According to r²SCAN+rVV10, ferroelectric orthorhombic (Pca2_1) Hf$_{0.5}$Zr$_{0.5}$O$_{2}$(001) sandwiched between short-circuited Cu(001) electrodes (8 cation planes thick, ordered alloy, fcc Cu strained to fit the film, abrupt single-domain model, polarization counted from cubic fluorite, at the interface that the polarization points toward) (remark: not checked against measurements) has an area-normalised count of contacts from film oxygen to electrode copper of 7.6 per nm², a minimum distance between O in the film and Cu in the electrode of 2.08 angstrom, an avg. contact length, film O to electrode Cu of 2.09 angstrom, an area-normalised count of contacts from film zirconium to electrode copper of 15.1 per nm², a minimum distance between Zr in the film and Cu in the electrode of 2.86 angstrom and an avg. contact length, film Zr to electrode Cu of 3.01 angstrom.

At the r²SCAN+rVV10 level, a ferroelectric Pca2_1 HfO$_{2}$(001) film sandwiched between Cu(111) electrodes under short-circuit conditions (8 cation planes thick, fcc Cu strained to fit the film, abrupt single-domain model, polarization counted from cubic fluorite, at the interface that the polarization points toward) (remark: not checked against measurements; the electrode is strained by up to 5.3%) shows an area-normalised count of contacts from film oxygen to electrode copper of 5.1 per nm², a minimum distance between O in the film and Cu in the electrode of 2.13 angstrom, an avg. contact length, film O to electrode Cu of 2.21 angstrom, an area-normalised count of contacts from film hafnium to electrode copper of 34.4 per nm², a minimum distance between Hf in the film and Cu in the electrode of 2.76 angstrom and an avg. contact length, film Hf to electrode Cu of 3.17 angstrom.

According to r²SCAN+rVV10, a shorted capacitor of tetragonal (P4mm) PbTiO3 (001) between Cu(001) electrodes (17 cation planes thick, ending in PbO, fcc Cu strained to fit the film, abrupt single-domain model, at the interface that the polarization points away from) (remark: not checked against measurements; the electrode is strained by up to 8.7%) has an area-normalised count of contacts from film oxygen to electrode copper of 6.6 per nm², a minimum distance between O in the film and Cu in the electrode of 1.87 angstrom, an avg. contact length, film O to electrode Cu of 1.87 angstrom, an area-normalised count of contacts from film lead to electrode copper of 6.6 per nm², a minimum distance between Pb in the film and Cu in the electrode of 2.60 angstrom and an avg. contact length, film Pb to electrode Cu of 2.60 angstrom.